Simulation summary

We ran r²SCAN on polar orthorhombic (Pca21) ZrO2 with Cr on 18.8% of the cation sites and compensating vacancies on 4.69% of the O sites (stress-free, one quasi-random Zr26Cr6O61 cell, single domain, axis 1 the long one and 3 along the polarization as counted from fluorite) (remark: not checked against measurements; the polar phase is strongly distorted) and found that its piezoelectric modulus d33 is -6.4 pm/V, its piezoelectric modulus d31 is -0.6 pm/V, its piezoelectric modulus d32 is -2.1 pm/V, its piezoelectric modulus d15 is -1.0 pm/V, its piezoelectric modulus d24 is 6.5 pm/V and its effective d33,f of a film clamped by its substrate, along c is -6.90 pm/V.
We ran LAK ΔSCF on r2SCAN geometries on a hydroxyl's O at interstitial H (charge +1) in amorphous InGaZnO4 generated with a cooling rate of 270 K/ps (remark: a learned potential made the glass; without the cell's charged background, about 0.2 eV higher per unit of positive charge; some sites include a lasting rearrangement of the glass) and found that its mean core-level binding-energy shift ΔE_B of O 1s (5 sites bonded to 1 In and 2 Zn, zero at the O average of the defect-free film) is 1.60 eV.
We ran transition-state theory on PBE0-D3(BJ) with Lindemann falloff on the gas-phase reaction AlCpI2 → AlCp + I2 (remark: the same calculation in ωB97M-V missed its lab check on main-group rates; the saddle lies below the separated products; a bond opens before this saddle, over an unknown barrier) and found that its log10 of the upper limit to the rate constant in s⁻¹ at 300 °C in 100 Pa of N2 is -11.7.
We ran rev-vdW-DF2 on a bilayer of GaSe-type In2SSe (Se-In-In-S from the bottom) on InSe in AbbA BaaB stacking (sites lettered from the bottom, anions in capitals, strained to a common lattice) (remark: not checked against measurements; sensitive to the choice of valence shells) and found that its interlayer separation measured between the facing planes of atoms is 3.083 Å.